Computed values

Calculations on the (110) surface of IrRh3 in Pmmm (10.9 Å film) with r2SCAN yield a specific surface energy of 2.3 J/m².
Calculations on the (100) surface of Hf6MoAl in I4/mmm (9.0 Å film) with r2SCAN yield a specific surface energy of 1.9 J/m².
Calculations on the (1 0 0) intermetallic VNi<sub>3</sub> surface in Pmmn (slab thickness = 6.1 Å) with r²SCAN+rVV10 yield a specific surface energy of 2.8 J/m².
Calculations on a (10-10) slab of scandium platinum zinc silicide (Sc<sub>3</sub>PtZn<sub>3</sub>Si<sub>2</sub>) in P-62m (slab thickness = 22.5 Å) with HSE12s (remark: doubtful: it includes the strain energy of another functional's geometry) yield a specific surface energy of 1.6 J/m².
With SevenNet-0 (machine-learned potential), we obtain for the (010) surface of PbCdOCl2 in P21/c (12.0 Å film) a specific surface energy of 0.1 J/m².
Calculations on the (1 0 0) LaIr<sub>2</sub>GeP surface in P4/nmm (slab thickness = 8.3 Å) with r2SCAN yield a specific surface energy of 1.1 J/m².
With PET-OMat-S (machine-learned potential), we obtain for the (001) surface of Ni2Cu13 in P-1 (13.9 Å film) a specific surface energy of 2.0 J/m².
With r²SCAN+SOC, we obtain for the (1 1 0) ordered W<sub>0.1</sub>Mo<sub>0.9</sub> surface in P4/mmm (slab thickness = 8.9 Å) (remark: doubtful: it includes the strain energy of another functional's geometry) a specific surface energy of 3.1 J/m².
With mBEEF, we obtain for a (0001) slab of yttrium platinum silicide (Y<sub>2</sub>Pt<sub>6</sub>Si) in R-3m (slab thickness = 11.5 Å) (remark: doubtful: it includes the strain energy of another functional's geometry) a specific surface energy of 0.9 J/m².
Calculations on the (1 0 1) intermetallic Ta<sub>5</sub>Rh<sub>4</sub>Pd surface in P4/mmm (slab thickness = 11.2 Å) with MACE-MPA-0 (machine-learned potential) yield a specific surface energy of 2.4 J/m².
With r2SCAN, we obtain for a (11-20) slab of magnesium lead tin sulfide (MgPb<sub>3</sub>SnS<sub>5</sub>) in R3m (slab thickness = 6.1 Å) a specific surface energy of 0.5 J/m².
With rMS-RPBEl, we obtain for the (110) surface of MgZrAg in P4/nmm (11.6 Å film) (remark: doubtful: it includes the strain energy of another functional's geometry) a specific surface energy of 1.3 J/m².
Calculations on the (1 1 0) intermetallic Au<sub>5</sub>In surface in P2/m (slab thickness = 11.4 Å) with HSE06 (remark: doubtful: it includes the strain energy of another functional's geometry) yield a specific surface energy of 0.7 J/m².
With WC, we obtain for the (1 0 1) intermetallic Hf<sub>8</sub>Sn surface in I4/mmm (slab thickness = 7.8 Å) (remark: doubtful: it includes the strain energy of another functional's geometry) a specific surface energy of 2.0 J/m².
Calculations on the (1 0 0) intermetallic ReGa<sub>3</sub> surface in P4<sub>2</sub>/mnm (slab thickness = 16.2 Å) with SevenNet-l3i5 (machine-learned potential) yield a specific surface energy of 1.3 J/m².
With optPBE-vdW, we obtain for a (11-20) slab of copper tin phosphide (Cu<sub>2</sub>SnP<sub>2</sub>) in P-3m1 (slab thickness = 5.7 Å) (remark: doubtful: it includes the strain energy of another functional's geometry) a specific surface energy of 0.8 J/m².